DFT results

amorphous SiO2 capped with amorphous Al2O3, O atom (bonded to 3 Al at 1.76 to 1.92 Å; 2.5 Å from the defect's centre; 3.7 Å into the amorphous Al2O3 from the interface) at interstitial H (charge -1; 5.4 Å into the amorphous Al2O3 from the interface) in a stack; PBEsol ΔSCF on HSE06 geometries (remark: atoms' shifts narrowly missed their lab check; one small model of the interface; includes a wider rearrangement of the stack; atoms move off their sites); ΔEB(O 1s) referenced to the average line position inside the a-Al2O3 layer without the defect -0.79 eV; initial-state term of the O 1s XPS chemical shift, measured from the mean peak position within the amorphous Al2O3 layer of the model without the defect -0.71 eV; core-hole relaxation contribution to the O 1s chemical shift vs. the defect-free a-Al2O3 interior average -0.08 eV
SiO2 on (001)-oriented Si0.5Ge0.5 strained to match the silicon lattice, O atom (bonded to 2 Si at 1.59 to 1.64 Å with an angle of 155°; 2.7 Å from the defect's centre; 0.3 Å into the amorphous SiO2 from the interface) at an O vacancy with added N (charge -1; 0.1 Å into the Si0.5Ge0.5 from the interface) in a stack; PBEsol ΔSCF on HSE06 geometries (remark: atoms' shifts narrowly missed their lab check; one small model of the interface; the alloy is an ordered stand-in; includes a wider rearrangement of the stack; atoms move off their sites); O 1s chemical shift relative to the same atom in the absence of the defect -0.68 eV; O 1s initial-state shift referenced to the same atom without the defect -0.67 eV; final-state term of ΔEB(O 1s) relative to the same atom in the defect-free model -0.01 eV
alpha-quartz SiO2 (space group P3221), S on O's site next to interstitial O, charge -2, atom: O with 2 Si at 1.59 to 1.74 Å, part of the defect; r²SCAN ΔSCF (remark: such values missed their lab check); ΔEB(O 1s) relative to the perfect crystal -3.31 eV; initial-state term of ΔEB(O 1s) (defective minus perfect crystal) -3.07 eV; final-state contribution to the O 1s core-level shift relative to the perfect crystal -0.24 eV
clean RuAl(110), O atom (in Cl3MoO; bonded to Mo, and to Al of the surface) of reacted MoOCl4 (split into Cl3MoO (on Al and Ru) and Cl (on Al and Ru)), at a coverage of 1.00/nm²; r²SCAN ΔSCF on r²SCAN+rVV10 geometries (remark: not checked against measurements; other products may be lower); ΔEB(O 1s) relative to Mo-bonded O in MoOCl4 gas with the surface's pre-adsorption work function added -4.41 eV; O 1s BE shift, initial-state part (adsorbate-free surface WF added, reference: O bonded to Mo in gas-phase MoOCl4) -1.89 eV; final-state term of ΔBE(O 1s) vs. O bonded to Mo in gas-phase MoOCl4, after adding the work function Φ of the adsorbate-free surface -2.52 eV
a-In–Ga–Zn–O with cation ratio In:Ga:Zn = 4:2:3, O atom (neighbours Ga at 1.85 Å (which has 4 O), Zn at 1.91 Å (4 O), In at 2.14 Å (5 O)), pristine structure from quench run 3; HSE06 ΔSCF on r²SCAN geometries (remark: not checked against measurements; a learned potential made the glass); ΔBE(O 1s) relative to the O mean in the defect-free film -0.30 eV
indium gallium zinc oxide (space group P2/m, #10), O_i-O_i pair, Ga and Zn ordered in rows, charge -2, on the O site with 2 Ga at 1.89 to 1.90 Å and 2 Zn at 1.99 to 2.34 Å, atom: O with 1 O at 1.50 Å, 1 Ga at 1.91 Å and 2 Zn at 2.08 to 2.23 Å, part of the defect; r²SCAN ΔSCF (remark: such values missed their lab check); O 1s XPS chemical shift vs. the mean of all oxygen sites in the defect-free crystal 0.84 eV; initial-state term of ΔEB(O 1s) (reference: mean over O sites in the perfect lattice) 0.59 eV; final-state relaxation contribution to the O 1s BE shift from the perfect-lattice O site average 0.25 eV
TiN(001)/a-HfO2/a-SiO2/TiN(001) with 1.7 nm⁻² of excess O, O atom (bonded to 2 Si at 1.59 to 1.64 Å with an angle of 143°; 3.4 Å into the amorphous SiO2 from the electrode's outer plane) in a stack; r²SCAN ΔSCF (remark: atoms' shifts narrowly missed their lab check; one small model of the interface; the shift's zero is unsure by a few tenths of an eV; includes this model's interface dipole); O 1s BE shift (reference: mean peak position in amorphous HfO2, 3–5.5 Å from the metal) 1.16 eV
a-In–Ga–Zn–O with cation ratio In:Ga:Zn = 1:1:4, O atom (neighbours Zn at 1.95 Å (which has 3 O), Zn at 1.95 Å (4 O), In at 2.17 Å (5 O), In at 2.29 Å (5 O); 3.07 Å from the defect) at an O vacancy holding one H (charge +1; as H on metal; the missing O was bonded to 4 Zn; nearest metals Zn at 1.9 Å, Zn at 2.1 Å, Zn at 2.4 Å, Zn at 2.8 Å and Zn at 2.9 Å); LAK ΔSCF on r²SCAN geometries (remark: not checked against measurements; a learned potential made the glass; without the cell's charged background, about 0.2 eV higher per unit of positive charge); ΔBE(O 1s) relative to the O mean in the defect-free film 0.76 eV
Si(001) with an overlayer of SiO2 (model 2), O atom (bonded to 2 Si at 1.62 to 1.63 Å with an angle of 139°; 3.3 Å from the defect's centre; 1.6 Å into the amorphous SiO2 from the interface) at a Si dangling bond (backed by three Si, a centre of the Pb family) (charge 0; spin moment 1 μB; 1.3 Å into the Si from the interface) in a stack; r²SCAN ΔSCF on HSE06 geometries (remark: atoms' shifts narrowly missed their lab check; one small model of the interface; the mean of any spin-split line); O 1s chemical shift relative to the same atom in the absence of the defect -0.02 eV
m-HfO2(010) with TiN(001) top and bottom electrodes and 7.5 additional O atoms per nm², O atom (bonded to 2 Ti at 1.87 to 1.98 Å and 1 Hf at 2.03 Å; 1.6 Å into the monoclinic HfO2(010) from the electrode's outer plane) in a stack; PBEsol ΔSCF on r²SCAN geometries (remark: atoms' shifts narrowly missed their lab check; one small model of the interface; the shift's zero is unsure by a few tenths of an eV); core-level shift (CLS) of O 1s from its mean binding energy in (010)-oriented monoclinic HfO2 between 3 and 5.5 Å from the metal -0.75 eV; initial-state O 1s CLS vs. the mean line in m-HfO2(010) 3–5.5 Å from the metal -0.08 eV; screening part of the O 1s CLS vs. the mean line in m-HfO2(010) at 3–5.5 Å from the metal -0.67 eV
interface model of monoclinic ZrO2(001) on a-SiO2, O atom (bonded to 2 Si at 1.62 Å with an angle of 131°; 6.7 Å into the amorphous SiO2 from the interface) in a stack; r²SCAN ΔSCF on HSE06 geometries (remark: atoms' shifts narrowly missed their lab check; one small model of the interface; includes this model's interface dipole); O 1s binding energy shift with respect to the average peak position within the monoclinic ZrO2 1.99 eV
a-In–Ga–Zn–O with cation ratio In:Ga:Zn = 1:4:1, O atom (of those within 4 Å) whose 1s level changes most at an O vacancy (charge +2); LAK ΔSCF on r²SCAN geometries (remark: not checked against measurements; a learned potential made the glass; without the cell's charged background, about 0.2 eV higher per unit of positive charge; some sites include a lasting rearrangement of the glass); average O 1s binding energy shift of 8 sites with respect to the O average in the defect-free film 0.29 eV; shift in O 1s core-electron binding energy (ΔCEBE) from the O average of the film without defects, minimum of 8 sites -0.69 eV; O 1s binding energy minus its mean over O atoms in the defect-free film, highest of 8 sites 1.25 eV
hafnon (hafnium(IV) silicate), V_Hf, charge -2, atom: O with 1 O at 1.49 Å, 1 Si at 1.71 Å and 1 Hf at 2.35 Å, 2.3 Å from the defect; r²SCAN ΔSCF (remark: such values missed their lab check; less sure, as charge may have moved towards the hole); ΔEB(O 1s) relative to the perfect crystal 1.77 eV; final-state contribution to the O 1s core-level shift relative to the perfect crystal -0.28 eV
a-In-Zn-O (cation ratio In:Zn = 1:1), hydroxyl's O at interstitial H (charge +1); LAK ΔSCF on r²SCAN geometries (remark: a learned potential made the glass; without the cell's charged background, about 0.2 eV higher per unit of positive charge; some sites aren't minima in HSE06; most sites include a lasting rearrangement of the glass); O 1s ⟨ΔEb⟩ over the 3 sites with bonds to 3 Zn (zero at the mean O binding energy of the film without defects) 1.44 eV
amorphous Ga-Zn oxide (Ga:Zn = 1:1), O atom (neighbours Ga at 1.84 Å (which has 4 O), Zn at 1.92 Å (4 O), Zn at 2.10 Å (4 O), Zn at 2.21 Å (4 O); 2.52 Å from the defect) at interstitial H (charge -1; as H on metal; nearest metals Zn at 1.7 Å, Zn at 1.8 Å, Ga at 2.5 Å, Zn at 3.1 Å and Ga at 3.3 Å); r²SCAN ΔSCF (remark: not checked against measurements; a learned potential made the glass; usually not the lowest form at this charge; without the cell's charged background, about 0.2 eV higher per unit of positive charge); ΔBE(O 1s) relative to the O mean in the defect-free film -0.52 eV
ZrO2/SiO2/Si(001), O atom (bonded to 2 Si at 1.66 to 1.69 Å and 1 Zr at 2.49 Å; 0.6 Å into the amorphous SiO2 from the SiO2/ZrO2 interface nearest the channel's lower face) in a stack; HSE06 ΔSCF (remark: atoms' shifts narrowly missed their lab check; one small model of the interface); ΔBE(O 1s) vs. the interior mean of the a-SiO2 on the channel's top surface 0.53 eV